[r2SCAN+rVV10] orthorhombic TaS2 [Fmm2, orthorhombic]: magnetic moment on the tantalum atom = 0.31 Bohr magnetons